Relaxed structures from a DFT study of Mn on Ga's site at the threading edge (a-type) dislocation in GaN (P63mc)

They can include metastable forms and reference structures, such as a clean host or a free molecule. Learned potentials proposed many of the starting structures, and made any amorphous part.

The defect in the dipole's cell (Ga339MnN340, charge -2, net moment 6 μB), relaxed in r2SCAN:
680
Lattice="27.1075 0 -0.0001 1.6682 27.6389 -0.0003 0 0 10.3674" pbc="T T T"
Ga 22.728 0.146 0.001
Ga 19.395 0.195 0.004
Ga 26.095 0.26 0.002
Ga 2.38 0.436 0.002
Ga 15.993 0.394 0.005
Ga 12.59 0.608 0.002
Ga 9.182 0.782 0.001
Ga 21.09 2.889 0
Ga 24.375 2.897 -0.001
Ga 17.794 2.977 0
Ga 11.006 3.403 0.002
Ga 22.737 5.622 -0.001
Ga 21.194 8.405 0.001
Ga 24.303 8.395 0
Ga 18.109 8.505 0.001
Ga 19.703 11.245 0.001
Ga 22.754 11.164 -0.001
Ga 16.705 11.442 -0.001
Ga 15.284 14.411 0.001
Ga 12.276 14.586 0
Ga 16.855 17.157 0.003
Ga 4.602 17.28 -0.001
Ga 13.828 17.322 0.005
Ga 7.67 17.389 0.001
Ga 10.757 17.403 0.003
Ga 21.532 19.518 0.046
Ga 18.534 19.871 0.017
Ga 2.945 19.985 0
Ga 15.461 20.047 0.008
Ga 6.063 20.118 0.002
Ga 9.205 20.175 0.004
Ga 12.345 20.151 0.005
Ga 24.691 22.335 0.013
Ga 28.077 22.593 0.001
Ga 17.29 22.707 0.011
Ga 4.281 22.769 0
Ga 7.561 22.892 0.002
Ga 10.808 22.922 0.003
Ga 14.046 22.86 0.005
Ga 22.723 25.021 0.014
Ga 26.147 25.14 0.008
Ga 2.455 25.341 0.003
Ga 19.224 25.288 0.014
Ga 5.831 25.512 0.002
Ga 15.841 25.478 0.004
Ga 9.184 25.646 0.003
Ga 12.492 25.637 0.002
Ga 10.051 6.5 0.06
Ga 20.408 22.604 0.117
N 5.317 5.997 1.934
N 9.95 6.397 1.931
N 21.193 8.412 1.947
N 24.299 8.401 1.946
N 18.109 8.518 1.947
N 27.397 8.49 1.943
N 3.345 8.675 1.936
N 15.076 8.706 1.943
N 6.28 8.967 1.897
N 12.139 8.991 1.919
N 9.215 9.25 1.868
N 22.753 11.174 1.937
N 25.804 11.219 1.935
N 19.711 11.261 1.94
N 1.711 11.401 1.936
N 16.714 11.462 1.943
N 4.68 11.66 1.926
N 13.746 11.695 1.935
N 7.674 11.884 1.919
N 10.759 11.898 1.92
N 24.278 13.934 1.92
N 21.248 13.977 1.926
N 27.273 14.117 1.929
N 18.276 14.217 1.94
N 3.138 14.377 1.934
N 15.295 14.432 1.941
N 6.145 14.581 1.933
N 12.288 14.606 1.938
N 9.217 14.654 1.935
N 22.773 16.631 1.894
N 25.74 16.803 1.91
N 19.837 16.953 1.933
N 1.581 17.1 1.932
N 16.855 17.177 1.944
N 4.599 17.297 1.939
N 13.832 17.338 1.946
N 7.669 17.402 1.943
N 10.76 17.415 1.945
N 24.183 19.482 1.863
N 21.476 19.654 1.905
N 27.043 19.818 1.923
N 18.506 19.895 1.946
N 2.963 19.994 1.939
N 6.07 20.121 1.947
N 24.782 22.382 1.942
N 22.723 0.128 1.97
N 19.391 0.172 1.972
N 26.098 0.24 1.966
N 2.382 0.403 1.965
N 15.994 0.363 1.968
N 5.782 0.577 1.967
N 12.594 0.572 1.968
N 9.185 0.749 1.977
N 21.087 2.877 1.963
N 24.371 2.882 1.963
N 0.591 2.988 1.961
N 17.793 2.959 1.964
N 14.437 3.135 1.965
N 3.959 3.152 1.963
N 7.399 3.378 1.96
N 11.012 3.362 1.973
N 22.735 5.619 1.956
N 19.53 5.663 1.956
N 25.949 5.658 1.955
N 2.073 5.786 1.951
N 16.322 5.785 1.956
N 13.1 5.989 1.953
N 15.451 20.059 1.951
N 9.207 20.178 1.95
N 12.343 20.157 1.952
N 20.564 22.484 1.953
N 28.104 22.584 1.956
N 17.299 22.689 1.961
N 4.293 22.754 1.955
N 14.045 22.849 1.96
N 7.564 22.878 1.958
N 10.808 22.912 1.96
N 22.706 24.995 1.983
N 26.167 25.14 1.972
N 19.233 25.248 1.973
N 2.465 25.316 1.963
N 15.842 25.449 1.966
N 5.835 25.485 1.963
N 9.182 25.622 1.967
N 12.494 25.614 1.967
Ga 22.789 18.428 2.545
Ga 25.675 18.634 2.546
Mn 23.027 21.202 2.51
Ga 19.426 2.023 2.594
Ga 22.728 1.979 2.594
Ga 26.06 2.075 2.594
Ga 2.313 2.235 2.596
Ga 16.072 2.198 2.594
Ga 5.701 2.401 2.611
Ga 12.671 2.416 2.595
Ga 9.198 2.632 2.605
Ga 21.122 4.72 2.594
Ga 24.353 4.725 2.593
Ga 0.496 4.823 2.593
Ga 17.891 4.803 2.592
Ga 3.746 4.982 2.595
Ga 14.636 4.972 2.583
Ga 11.314 5.217 2.56
Ga 19.618 7.503 2.595
Ga 22.744 7.458 2.594
Ga 25.878 7.496 2.594
Ga 1.885 7.617 2.594
Ga 16.523 7.625 2.594
Ga 4.937 7.807 2.595
Ga 13.481 7.814 2.589
Ga 10.564 8.103 2.552
Ga 21.21 10.246 2.593
Ga 24.292 10.233 2.591
Ga 27.364 10.322 2.591
Ga 18.155 10.356 2.594
Ga 3.279 10.51 2.588
Ga 15.151 10.55 2.591
Ga 6.24 10.792 2.586
Ga 12.184 10.8 2.585
Ga 9.222 11.002 2.587
Ga 22.755 12.997 2.585
Ga 25.821 13.041 2.585
Ga 19.704 13.09 2.59
Ga 1.723 13.233 2.586
Ga 16.723 13.305 2.592
Ga 4.698 13.484 2.588
Ga 13.741 13.521 2.592
Ga 7.695 13.681 2.59
Ga 10.741 13.694 2.592
Ga 24.297 15.744 2.571
Ga 21.232 15.793 2.58
Ga 27.287 15.945 2.58
Ga 18.288 16.06 2.591
Ga 3.142 16.211 2.587
Ga 15.3 16.267 2.594
Ga 6.157 16.398 2.592
Ga 12.278 16.424 2.596
Ga 9.216 16.47 2.593
Ga 19.954 18.808 2.588
Ga 1.494 18.939 2.584
Ga 16.939 19.014 2.596
Ga 4.544 19.126 2.59
Ga 7.649 19.229 2.593
Ga 10.768 19.243 2.595
Ga 13.873 19.168 2.596
Ga 26.478 21.595 2.565
Ga 18.911 21.696 2.572
Ga 2.688 21.806 2.582
Ga 5.956 21.948 2.589
Ga 15.632 21.886 2.589
Ga 9.191 22.01 2.592
Ga 12.409 21.989 2.593
Ga 20.915 24.242 2.586
Ga 24.5 24.157 2.588
Ga 27.917 24.398 2.586
Ga 17.486 24.512 2.589
Ga 4.189 24.578 2.591
Ga 7.534 24.715 2.592
Ga 14.129 24.687 2.592
Ga 10.832 24.752 2.593
Ga 22.72 26.869 2.594
Ga 26.107 26.967 2.595
Ga 2.393 27.142 2.595
Ga 19.318 27.074 2.592
Ga 5.785 27.316 2.598
Ga 15.914 27.285 2.594
Ga 9.181 27.474 2.596
Ga 12.521 27.468 2.593
Ga 6.844 5.07 2.694
Ga 7.836 8.307 2.699
N 21.123 4.727 4.549
N 24.349 4.734 4.548
N 0.483 4.833 4.545
N 17.899 4.809 4.547
N 3.732 4.997 4.54
N 14.664 4.973 4.54
N 6.941 5.167 4.517
N 11.392 5.198 4.522
N 19.62 7.495 4.54
N 22.742 7.453 4.54
N 25.873 7.491 4.538
N 1.872 7.607 4.532
N 16.535 7.611 4.536
N 4.912 7.788 4.519
N 13.509 7.796 4.528
N 7.847 8.044 4.505
N 10.616 8.135 4.469
N 21.204 10.231 4.533
N 24.293 10.22 4.532
N 18.146 10.337 4.534
N 27.371 10.307 4.53
N 3.287 10.495 4.526
N 15.147 10.53 4.533
N 6.256 10.75 4.516
N 12.186 10.793 4.515
N 9.222 10.969 4.503
N 22.75 12.977 4.522
N 25.833 13.019 4.52
N 19.686 13.065 4.527
N 1.739 13.214 4.525
N 16.713 13.287 4.534
N 4.716 13.461 4.526
N 13.732 13.505 4.53
N 7.706 13.662 4.52
N 10.736 13.676 4.523
N 24.308 15.708 4.497
N 21.209 15.756 4.506
N 27.3 15.924 4.515
N 18.288 16.051 4.534
N 3.157 16.189 4.528
N 15.294 16.25 4.537
N 6.168 16.384 4.531
N 12.273 16.41 4.536
N 9.219 16.458 4.533
N 22.76 18.351 4.459
N 25.697 18.599 4.477
N 19.973 18.82 4.534
N 1.499 18.916 4.526
N 16.945 19.001 4.542
N 4.548 19.116 4.536
N 7.652 19.223 4.54
N 10.77 19.236 4.543
N 13.875 19.158 4.544
N 26.475 21.594 4.549
N 18.874 21.706 4.537
N 2.682 21.814 4.547
N 5.956 21.957 4.549
N 19.425 2.043 4.557
N 22.728 1.997 4.557
N 26.054 2.095 4.555
N 16.08 2.221 4.555
N 2.305 2.26 4.554
N 5.705 2.435 4.569
N 12.684 2.442 4.561
N 9.208 2.668 4.578
N 23.155 21.108 4.639
N 15.631 21.889 4.551
N 9.193 22.016 4.55
N 12.411 21.992 4.551
N 24.459 24.197 4.57
N 20.911 24.3 4.554
N 27.909 24.429 4.554
N 17.483 24.541 4.559
N 4.188 24.603 4.554
N 7.538 24.735 4.556
N 14.13 24.705 4.558
N 10.835 24.766 4.557
N 22.714 26.897 4.567
N 26.099 26.987 4.563
N 19.319 27.108 4.558
N 2.39 27.172 4.557
N 5.785 27.344 4.56
N 15.916 27.315 4.559
N 9.186 27.499 4.564
N 12.523 27.493 4.564
Ga 24.148 19.469 5.124
Ga 22.727 0.145 5.185
Ga 19.395 0.195 5.187
Ga 26.093 0.257 5.186
Ga 2.379 0.436 5.187
Ga 15.995 0.391 5.188
Ga 5.779 0.621 5.194
Ga 12.593 0.604 5.186
Ga 9.183 0.783 5.188
Ga 21.091 2.888 5.184
Ga 24.374 2.897 5.183
Ga 0.589 3.007 5.183
Ga 17.796 2.976 5.183
Ga 3.958 3.187 5.18
Ga 14.445 3.155 5.182
Ga 11.021 3.396 5.189
Ga 7.383 3.468 5.202
Ga 22.738 5.622 5.183
Ga 19.535 5.665 5.182
Ga 25.949 5.663 5.181
Ga 2.073 5.787 5.178
Ga 16.332 5.786 5.179
Ga 5.336 5.993 5.168
Ga 13.141 5.989 5.177
Ga 21.193 8.406 5.185
Ga 24.302 8.396 5.184
Ga 18.109 8.506 5.185
Ga 27.402 8.48 5.183
Ga 3.349 8.659 5.179
Ga 15.08 8.688 5.183
Ga 6.324 8.898 5.183
Ga 12.148 8.983 5.173
Ga 9.175 9.175 5.173
Ga 19.703 11.247 5.184
Ga 22.753 11.165 5.182
Ga 25.815 11.207 5.182
Ga 1.726 11.384 5.18
Ga 16.706 11.445 5.183
Ga 4.705 11.626 5.18
Ga 13.735 11.676 5.181
Ga 7.681 11.848 5.174
Ga 10.741 11.865 5.18
Ga 24.285 13.924 5.175
Ga 21.24 13.965 5.179
Ga 27.284 14.106 5.176
Ga 18.273 14.208 5.181
Ga 3.155 14.353 5.179
Ga 15.285 14.413 5.185
Ga 6.158 14.556 5.181
Ga 9.215 14.634 5.182
Ga 12.275 14.583 5.186
Ga 22.774 16.619 5.151
Ga 25.731 16.805 5.161
Ga 19.867 16.964 5.176
Ga 1.582 17.082 5.176
Ga 16.86 17.16 5.188
Ga 4.602 17.28 5.183
Ga 13.83 17.321 5.189
Ga 7.671 17.389 5.185
Ga 10.758 17.402 5.187
Ga 21.602 19.671 5.224
Ga 27.001 19.795 5.168
Ga 18.546 19.88 5.194
Ga 2.943 19.986 5.182
Ga 15.466 20.048 5.192
Ga 6.062 20.118 5.186
Ga 9.205 20.175 5.188
Ga 12.346 20.151 5.19
Ga 24.612 22.314 5.182
Ga 28.059 22.59 5.172
Ga 17.293 22.708 5.193
Ga 4.276 22.769 5.182
Ga 7.56 22.892 5.185
Ga 10.808 22.922 5.187
Ga 14.047 22.86 5.188
Ga 22.717 25.02 5.194
Ga 26.141 25.13 5.187
Ga 2.452 25.339 5.186
Ga 19.225 25.286 5.199
Ga 5.831 25.513 5.188
Ga 15.842 25.478 5.188
Ga 9.183 25.648 5.187
Ga 12.491 25.637 5.187
Ga 10.18 6.482 5.261
Ga 20.419 22.603 5.3
N 24.199 19.44 7.049
N 2.381 0.402 7.149
N 21.088 2.875 7.147
N 24.37 2.879 7.146
N 0.587 2.983 7.146
N 17.794 2.959 7.148
N 14.441 3.135 7.149
N 3.956 3.152 7.147
N 22.734 5.618 7.139
N 19.533 5.663 7.14
N 25.943 5.656 7.138
N 2.059 5.782 7.137
N 16.33 5.785 7.14
N 5.257 5.997 7.118
N 13.126 5.986 7.139
N 10.05 6.398 7.104
N 21.192 8.412 7.131
N 24.297 8.401 7.129
N 18.11 8.519 7.131
N 27.392 8.489 7.127
N 3.329 8.683 7.119
N 15.078 8.709 7.126
N 6.293 8.945 7.106
N 12.141 8.998 7.098
N 9.155 9.178 7.083
N 22.753 11.173 7.12
N 25.805 11.217 7.119
N 19.71 11.261 7.123
N 1.711 11.403 7.12
N 16.716 11.467 7.126
N 4.692 11.65 7.117
N 13.745 11.697 7.119
N 7.671 11.874 7.101
N 10.74 11.875 7.107
N 24.28 13.929 7.103
N 21.247 13.975 7.109
N 27.273 14.117 7.112
N 18.282 14.227 7.124
N 3.142 14.374 7.119
N 15.296 14.435 7.125
N 6.147 14.577 7.118
N 9.215 14.65 7.119
N 12.282 14.598 7.122
N 22.777 16.605 7.064
N 25.738 16.802 7.09
N 19.859 16.981 7.116
N 1.582 17.099 7.116
N 16.86 17.181 7.128
N 4.6 17.296 7.123
N 13.833 17.336 7.13
N 7.67 17.4 7.126
N 10.76 17.413 7.129
N 21.557 19.73 7.138
N 27.044 19.81 7.102
N 18.519 19.903 7.126
N 2.965 19.995 7.122
N 6.071 20.121 7.13
N 15.456 20.058 7.135
N 9.208 20.178 7.134
N 12.344 20.156 7.136
N 20.505 22.515 7.131
N 28.098 22.584 7.132
N 17.284 22.693 7.145
N 4.292 22.757 7.138
N 7.563 22.88 7.142
N 10.806 22.914 7.143
N 14.04 22.851 7.144
N 2.462 25.313 7.146
N 5.837 25.494 7.147
N 15.84 25.451 7.15
N 22.721 0.123 7.154
N 19.391 0.172 7.155
N 26.092 0.229 7.15
N 15.993 0.365 7.151
N 5.789 0.608 7.157
N 12.595 0.571 7.152
N 9.184 0.76 7.161
N 11.024 3.363 7.158
N 7.414 3.452 7.163
N 24.713 22.329 7.155
N 22.698 24.992 7.166
N 26.148 25.109 7.154
N 19.226 25.258 7.158
N 9.181 25.628 7.151
N 12.491 25.618 7.151
Ga 22.778 18.372 7.712
Ga 19.427 2.023 7.778
Ga 22.729 1.975 7.778
Ga 26.057 2.069 7.777
Ga 2.316 2.235 7.779
Ga 16.073 2.199 7.778
Ga 12.674 2.413 7.779
Ga 5.732 2.465 7.789
Ga 9.189 2.653 7.783
Ga 21.123 4.719 7.778
Ga 24.351 4.723 7.777
Ga 0.49 4.82 7.777
Ga 17.895 4.803 7.777
Ga 3.747 4.982 7.781
Ga 14.65 4.971 7.773
Ga 11.354 5.206 7.768
Ga 7.011 5.313 7.84
Ga 19.619 7.503 7.779
Ga 22.744 7.457 7.778
Ga 25.876 7.494 7.777
Ga 1.88 7.614 7.777
Ga 16.525 7.626 7.778
Ga 4.922 7.804 7.767
Ga 13.482 7.817 7.771
Ga 7.821 7.975 7.825
Ga 10.572 8.117 7.751
Ga 21.21 10.246 7.776
Ga 24.293 10.232 7.775
Ga 27.366 10.321 7.774
Ga 18.155 10.357 7.778
Ga 3.281 10.511 7.771
Ga 15.151 10.553 7.774
Ga 6.259 10.75 7.769
Ga 12.182 10.802 7.771
Ga 9.198 10.946 7.758
Ga 22.755 12.995 7.769
Ga 25.823 13.038 7.769
Ga 19.703 13.09 7.774
Ga 1.724 13.234 7.77
Ga 16.727 13.312 7.774
Ga 4.703 13.475 7.771
Ga 13.742 13.523 7.776
Ga 7.696 13.669 7.772
Ga 10.733 13.678 7.774
Ga 24.303 15.733 7.758
Ga 21.23 15.787 7.763
Ga 27.289 15.942 7.763
Ga 18.302 16.076 7.768
Ga 3.145 16.208 7.771
Ga 15.305 16.269 7.778
Ga 6.158 16.395 7.775
Ga 12.277 16.419 7.778
Ga 9.217 16.466 7.777
Ga 25.706 18.612 7.751
Ga 19.987 18.848 7.756
Ga 1.503 18.936 7.769
Ga 16.95 19.017 7.778
Ga 4.547 19.125 7.774
Ga 7.65 19.228 7.776
Ga 10.769 19.241 7.778
Ga 13.876 19.167 7.779
Ga 23.331 21.014 7.776
Ga 26.518 21.582 7.758
Ga 18.893 21.708 7.758
Ga 2.691 21.807 7.765
Ga 5.956 21.949 7.772
Ga 15.625 21.887 7.772
Ga 9.19 22.01 7.776
Ga 12.406 21.989 7.776
Ga 20.903 24.243 7.773
Ga 24.47 24.156 7.782
Ga 27.915 24.396 7.773
Ga 17.483 24.515 7.77
Ga 4.191 24.582 7.774
Ga 7.534 24.718 7.776
Ga 14.127 24.688 7.775
Ga 10.83 24.755 7.776
Ga 22.717 26.868 7.778
Ga 26.1 26.952 7.777
Ga 2.393 27.141 7.778
Ga 19.315 27.079 7.777
Ga 5.793 27.332 7.78
Ga 15.914 27.286 7.778
Ga 9.179 27.484 7.779
Ga 12.518 27.474 7.776
N 22.772 18.336 9.623
N 19.424 2.043 9.741
N 22.728 1.998 9.741
N 26.055 2.096 9.737
N 16.077 2.224 9.74
N 2.305 2.26 9.738
N 5.701 2.431 9.748
N 12.678 2.448 9.746
N 21.122 4.727 9.733
N 24.349 4.734 9.732
N 0.484 4.834 9.73
N 17.895 4.81 9.732
N 3.735 4.995 9.732
N 14.65 4.978 9.73
N 6.955 5.16 9.71
N 11.348 5.219 9.729
N 19.621 7.495 9.724
N 22.743 7.453 9.724
N 25.875 7.492 9.722
N 1.877 7.608 9.717
N 16.535 7.61 9.72
N 4.922 7.782 9.702
N 13.511 7.797 9.709
N 7.894 8.003 9.719
N 10.628 8.139 9.663
N 21.205 10.231 9.717
N 24.294 10.22 9.715
N 18.146 10.335 9.718
N 27.372 10.306 9.713
N 3.289 10.491 9.71
N 15.147 10.528 9.716
N 6.267 10.74 9.702
N 12.189 10.793 9.702
N 9.225 10.989 9.674
N 22.751 12.976 9.705
N 25.834 13.018 9.704
N 19.686 13.063 9.71
N 1.74 13.212 9.709
N 16.709 13.282 9.716
N 4.718 13.457 9.709
N 13.732 13.505 9.714
N 7.706 13.665 9.704
N 10.738 13.68 9.705
N 24.308 15.708 9.682
N 21.211 15.753 9.691
N 27.301 15.922 9.698
N 18.274 16.036 9.711
N 3.158 16.187 9.712
N 15.29 16.249 9.72
N 6.168 16.384 9.714
N 12.272 16.411 9.718
N 9.219 16.459 9.716
N 25.701 18.595 9.667
N 19.923 18.775 9.691
N 1.503 18.914 9.709
N 16.937 18.999 9.724
N 4.549 19.115 9.72
N 7.652 19.223 9.724
N 10.769 19.236 9.726
N 13.872 19.158 9.726
N 23.275 21.119 9.709
N 26.515 21.593 9.721
N 18.871 21.698 9.729
N 2.691 21.814 9.729
N 15.628 21.888 9.736
N 5.959 21.957 9.732
N 9.194 22.016 9.734
N 12.41 21.993 9.735
N 24.467 24.211 9.748
N 20.91 24.298 9.743
N 27.913 24.43 9.738
N 17.482 24.54 9.742
N 4.189 24.603 9.737
N 7.539 24.735 9.74
N 14.13 24.705 9.741
N 10.835 24.766 9.74
N 26.102 26.991 9.742
N 19.318 27.11 9.743
N 2.391 27.174 9.74
N 5.784 27.343 9.742
N 15.915 27.317 9.743
N 9.186 27.498 9.748
N 12.522 27.492 9.747
N 9.204 2.663 9.759
N 22.714 26.898 9.751
Ga 7.372 3.457 10.348
Ga 5.359 5.98 10.325
Ga 6.357 8.879 10.326
Ga 9.181 9.201 10.311
Ga 24.146 19.456 10.346
Ga 5.777 0.617 10.365
Ga 0.591 3.008 10.365
Ga 3.96 3.184 10.357
Ga 14.439 3.159 10.366
Ga 19.533 5.665 10.366
Ga 25.95 5.663 10.365
Ga 2.077 5.787 10.357
Ga 16.324 5.787 10.363
Ga 13.11 5.997 10.36
Ga 27.406 8.48 10.365
Ga 3.361 8.654 10.36
Ga 15.08 8.686 10.366
Ga 12.152 8.981 10.361
Ga 25.816 11.206 10.365
Ga 1.729 11.382 10.363
Ga 4.712 11.618 10.354
Ga 13.737 11.676 10.365
Ga 7.683 11.851 10.354
Ga 10.745 11.871 10.357
Ga 24.286 13.922 10.361
Ga 21.24 13.96 10.364
Ga 27.286 14.105 10.36
Ga 18.267 14.198 10.365
Ga 3.157 14.35 10.361
Ga 6.157 14.557 10.363
Ga 9.215 14.635 10.364
Ga 22.777 16.611 10.353
Ga 25.734 16.802 10.354
Ga 19.844 16.931 10.362
Ga 1.584 17.08 10.36
Ga 27.007 19.792 10.362
